Computed values

Formula & Symmetry & Method & Formation energy per atom [eV per atom] \\
\hline
rubidium potassium actinium fluoride Rb$_{2}$KAcF$_{8}$ & I$\bar{4}$m2, #119 & r2SCAN & -2.9 \\
scandium niobium sulfide ScNbS$_{4}$ & C2/m, #12 & r2SCAN+rVV10 & -1.5 \\